Simulation summary

Q: What does r2SCAN+rVV10 give for 1L MgBr2 sliding on 1L SnSe2 in parallel orientation from AbC-AbC to AbC-BcA stacking (anion positions in capital letters, lowest plane first, strained to remove the lattice mismatch) (remark: not checked against measurements)?
A: The lattice parameter is 3.817 Å, the ε_biax(SnSe2 layer) is 0.05 %, the ε_biax(MgBr2 layer) is -0.08 %, the change in the potential step ΔV = V(vacuum above) − V(vacuum below) is -20.7 mV, the half the magnitude of the change in 2D out-of-plane polarization on switching is 0.092 pC/m and the E_b (AbC AbC) is 12.70 meV Å⁻².

Q: What does rev-vdW-DF2 give for SnSSe on SnSe2 with the S plane at the interface (S-Sn-Se upward), sliding from AbC AbC to AbC BcA stacking (anion positions in capital letters, lowest plane first, strained to remove the lattice mismatch) (remark: not checked against measurements)?
A: The lattice parameter is 3.797 Å, the change in the potential step ΔV = V(vacuum above) − V(vacuum below) is 106.0 mV and the half the magnitude of the change in 2D out-of-plane polarization on switching is 0.469 pC/m.